First-principles data

## SiCl4* scission to SiCl3* + Cl* on Si-terminated PtSi (011) (axis convention b < a < c) precovered by 10.1 Pt nm⁻², cell cross-section 1.58 nm^2
optB88-vdW//rev-vdW-DF2 results
remark: the same calculation in rev-vdW-DF2 missed its lab check on clean surfaces' barriers; it binds differently on the clean surface
ΔETS relative to the clean surface (gas-phase reference for both): -0.49 eV

## substrate-free film of 6 cation layers cut parallel to (0001) from a wurtzite-type ZnO crystal (P63mc), 2×2 surface unit cell, area 36 Å², 1 F⁻ added to the positively charged face and an equal number of H⁺ to the negatively charged face
r2SCAN+rVV10 results
remark: not checked against measurements
interlayer separation Δz between cation planes 1 and 2 (plane 1 at the positive polar surface): 2.503 Å
interlayer separation Δz between cation planes 2 and 3 (plane 1 at the positive polar surface): 2.540 Å
interlayer separation Δz between cation planes 3 and 4 (plane 1 at the positive polar surface): 2.546 Å
interlayer separation Δz between cation planes 4 and 5 (plane 1 at the positive polar surface): 2.548 Å
interlayer separation Δz between cation planes 5 and 6 (plane 1 at the positive polar surface): 2.552 Å